DFT results

The recoil ejection of F from the surface of AlN(0001) with θ(F) = 3/4 ML, 1 ML being one per top Al (kick along the outward normal to the F atom, which has 1 F-Al bond to the surface and is outermost, 1.00 nm² cell at 0 K, one trajectory after a recoil of 8.022 eV) was studied in r2SCAN molecular dynamics (remark: the fragment may still share charge with the slab where its flight was stopped), where its normal kinetic energy of the F atom at 6.18 fs equals 6.48 eV, its normal kinetic energy of the F atom at 13.32 fs equals 4.62 eV, its normal kinetic energy of the F atom at 20.29 fs equals 3.46 eV, its normal kinetic energy of the F atom at 30.09 fs equals 2.46 eV and its normal kinetic energy of the F atom at 41.41 fs equals 1.97 eV. Within r2SCAN molecular dynamics, the recoil ejection of F from the surface of fluorinated monoclinic HfO$_{2}$(-111) surface with 18.3 F atoms per nm² (kick along the outward normal to the F atom, which has 1 F-Hf bond to the surface and is outermost, 1.31 nm² cell at 0 K, one trajectory after a recoil of 7.656 eV) is found to have a normal kinetic energy of the F atom at 6.35 fs of 6.05 eV, a normal kinetic energy of the F atom at 13.81 fs of 4.10 eV, a normal kinetic energy of the F atom at 21.24 fs of 2.92 eV, a normal kinetic energy of the F atom at 31.92 fs of 1.98 eV, a normal kinetic energy of the F atom at 44.6 fs of 1.46 eV and a normal kinetic energy of the F atom at 58.98 fs of 1.18 eV. Within r2SCAN molecular dynamics, the recoil ejection of F from the surface of fluorinated bixbyite-phase In$_{2}$O$_{3}$ (111) surface with 3.4 bridging F per nm² (kick along the outward normal to the F atom, which has 3 F-In bonds to the surface and lies 0.32 Å below the highest atom, 1.78 nm² cell at 0 K, one trajectory after a recoil of 6.236 eV) is found to have a normal kinetic energy of the F atom at 6.89 fs of 5.54 eV, a normal kinetic energy of the F atom at 14.51 fs of 4.15 eV, a normal kinetic energy of the F atom at 21.87 fs of 3.02 eV, a normal kinetic energy of the F atom at 32.48 fs of 1.98 eV, a normal kinetic energy of the F atom at 45.39 fs of 1.40 eV and a normal kinetic energy of the F atom at 57.8 fs of 1.12 eV.